Simulation summary

Within PBEsol on r2SCAN geometries, Pt in solid solution in hexagonal titanium diboride (TiB2) (P6/mmm, hexagonal) (Δμ_i ≤ 0 and vacancy E_f ≥ 0 as the only bounds on the rich limits, no limits from other compounds) (remark: the same calculation in r2SCAN missed its lab check; may not be converged with the cell's size; this route is in doubt) is found to have an equilibrium activation energy for diffusion by the Ti vacancy mechanism, relative to its most stable site (Ti-rich limit) of 12.27 eV and an equilibrium E_a for Ti-vacancy-assisted diffusion from the ground-state site, B-rich of 6.97 eV. Within r²SCAN, Au in solid solution in orthorhombic titanium monosilicide (TiSi) (Pnma, orthorhombic) (Δμ_i ≤ 0 and vacancy E_f ≥ 0 as the only bounds on the rich limits, no limits from other compounds) (remark: this method missed its lab check) is found to have an equilibrium activation energy for diffusion by the Ti vacancy mechanism, relative to its most stable site (Ti-rich limit) of 9.76 eV, an equilibrium E_a for Si-vacancy-assisted diffusion from the ground-state site, Ti-rich of 4.24 eV, an equilibrium E_a for Ti-vacancy-assisted diffusion from the ground-state site, Si-rich of 4.93 eV and an equilibrium activation energy for diffusion by the Si vacancy mechanism, relative to its most stable site (Si-rich limit) of 5.85 eV.